DFT results

When SnNiFeO4 (Imma) is calculated with r2SCAN+rVV10, the spin polarization near the Fermi level is -94.17 % and the maximum site-projected spin moment is 3.345 μB. We ran r²SCAN on a Ni9Pt2Mn(0001) slab (P-3m1) (thickness t = 6.2 Å) (remark: doubtful) and found that its spin polarization near the Fermi level is -55.75 %. We ran BEEF-vdW on an Al5CoIr4(101) slab (P4/mmm) (thickness t = 11.6 Å) (remark: doubtful: the cells may be in different spin or electronic states, so their differences needn't come from the stated change) and found that its spin polarization near the Fermi level is 7.21 % and its maximum site-projected spin moment is 0.215 μB. We ran r²SCAN on Fe_Mn in L12 Pt3Mn (1 out of 8) and found that its spin polarization near the Fermi level is 14.22 %, its total magnetization of the cell is 35.32 μB and its maximum site-projected spin moment is 3.999 μB.